MgPb3O4 (#215) by HISS → electron effective mass m* 0.69 m_e
MgAl2Te4 (#166) by rev-vdW-DF2 → electron effective mass m* 0.14 m_e
Tl2AgIrCl6 (P-3m1) by DFT (PBEsol) → electron effective mass m* 1.01 m_e
Sr2InO3F (P4/nmm) by optB86b-vdW → electron effective mass m* 0.35 m_e
sodium hydrogen selenide (NaHSe) (#11) by AM05 → electron effective mass m* 0.27 m_e
SnHg2ZnTe4 (#25) by hybrid DFT (HSE06) → electron effective mass m* 0.18 m_e
Y3BiS4Se2 (Pm) by rVV10 → electron effective mass m* 0.67 m_e
ZnPSe3 (#148) by vdW-DF2 → electron effective mass m* 0.14 m_e
Mg5Se2Te3 (#160) by mTASK (remark: doubtful) → electron effective mass m* 0.30 m_e
lutetium tantalate (LuTaO4) (#36) by DFT (r2SCAN) → electron effective mass m* 1.64 m_e
Li2YBiTe4 (#10) by rMS-RPBEl (remark: doubtful) → electron effective mass m* 0.26 m_e
TiRuO3 (#148) by HISS → electron effective mass m* 1.48 m_e